Simulation summary

## hexagonal titanium aluminum germanide Ti3AlGe2 (P63/mmc)
optB88-vdW results
mean density of states in a window of roughly ±0.4 eV centred on E_F: 0.586 states/eV per atom

## orthorhombic Sn2GeSiO8 (Cmm2), +3% biaxial strain in (010), no Poisson relaxation
DFT (PBE) results
min. optical phonon freq. at Γ (imag. as negative): 73.83 cm-1